Computed values

When a Zn atom (neighbours O at 1.91, 1.94 and 2.21 Å; H at 1.55 Å; nearest metal Zn at 2.77 Å; 1.55 Å from the defect) at an O vacancy holding one H (charge -1; as H on metal; the missing O was bonded to 2 In and 1 Zn; nearest metals In at 2.1 Å, In at 2.1 Å, Zn at 2.2 Å, Zn at 2.7 Å and Zn at 3.6 Å) in amorphous InGaZnO4 of low density (4.75 g/cm³) is calculated with LAK on r2SCAN geometries (remark: such values missed their lab check; a learned potential made the glass; metals trap two of the electrons, and in HSE06 such forms are almost never as stable as charge +1), the ⁶⁷Zn NMR quadrupolar coupling parameter C_Q is 36.9 MHz and the EFG asymmetry parameter η is 0.77.